DFT results

At the r²SCAN+rVV10 level, ZrB2(11-20) (P6/mmm)/Dy2O2Te(101) (I4/mmm) (remark: this method failed a lab check: work of separation) shows a work of separation of 1.61 J m⁻².
At the r²SCAN+rVV10 level, Sb(0001) (R-3m)/CaCO3(0001) (R-3c) (remark: this method failed a lab check: work of separation) shows a work of separation of 0.222 J m⁻².
According to r²SCAN+rVV10 with HSE06 band edges, a Pt(111) (Fm-3m)/KPrTe2(10-14) (R-3m) stack (remark: this method failed a lab check: a barrier's change between two metals on one substrate; 4f levels left out) has a Schottky barrier Φ_n of 0.722 eV and a Schottky barrier Φ_p of 0.879 eV.
According to r²SCAN, the (110) surface of In3GaN4 [Pmn21] has an E_surf of 1.6 J m⁻².
According to r²SCAN+rVV10, VC(001) covered by Cr(110) has a work of separation of 3.40 J m⁻², an adhesion work (no more than twice the surface energy of the metal) of 3.40 J m⁻², a contact angle of 85.1 degrees and an interface spacing of 1.52 Å.
At the r²SCAN+rVV10 level, ZrSiO4(110) (I41/amd)/CuRhO2(01-12) (R-3m) shows a work of separation of 1.08 J m⁻², a closest atomic contact across the interface of 2.06 Å and an interfacial dipole shift of 0.0416 eV.
According to r²SCAN+rVV10, TaSi2(10-10) (P6422)/CaS(100) (Fm-3m), lattice match 2 (remark: this method failed a lab check: work of separation) has a work of separation of 1.33 J m⁻².
At the LDA level, Ni2CoHoB2 [Cmmm] shows a density ρ of 9.73 g/cm^3, an energy relative to the most stable decomposition products of 16 meV/atom and a density of states at the Fermi level of 0.34 per eV per atom.
According to r²SCAN+rVV10 with HSE06 band edges, an Y4C5(100) (Pbam)/Cs2O(0001) (R-3m) stack (remark: this method failed a lab check: a barrier's change between two metals on one substrate) has a Schottky barrier Φ_n of 1.67 eV and a Schottky barrier Φ_p of 0.596 eV.
According to r²SCAN+rVV10, Ca-terminated CaZrO3(010) covered by Tl(0001) (remark: this method failed a lab check: a work of adhesion's change between two substrates) has a work of separation of 0.580 J m⁻², an adhesion work (no more than twice the surface energy of the metal) of 0.579 J m⁻² and a contact angle of 76.5 degrees.
According to r²SCAN+rVV10 with HSE06 band edges, LiBr(100) (Fm-3m) grown on SiS2(010) (Ibam), lattice match 2 has a valence band lineup (LiBr measured from SiS2) of 0.380 eV and a conduction band lineup (LiBr measured from SiS2) of 2.64 eV.
According to r²SCAN+rVV10, InCd3NS3 [Pmn21] has a density ρ of 5.20 g/cm^3, an energy relative to the most stable decomposition products of 100 meV/atom and a cohesive energy E_c of 3.11 eV/atom.